With r2SCAN, we obtain for an O atom (bonded to 1 In and 2 Ga; 3.46 Å from the defect) at an O vacancy holding one H (charge +1; as H on metal; the missing O was bonded to 2 Ga and 1 Zn; nearest metals Ga at 1.9 Å, Zn at 2.4 Å, Ga at 2.9 Å, Ga at 3.0 Å and In at 3.5 Å) in amorphous InGaZnO4 (remark: such values missed their lab check; a learned potential made the glass) a quadrupole coupling C_Q of ¹⁷O of 4.75 MHz and a field-gradient asymmetry η of 0.37.